r2SCAN+rVV10 gives Fe_Ge in tetragonal Hf2Ge in I4/mcm (1 in 8) a substitution energy of 3.08 eV.
GGA-PBEsol gives Nb_Ti (8-fold site) in orthorhombic Ti6MoCo5 in Immm (1 in 12) a substitution energy of 0.77 eV.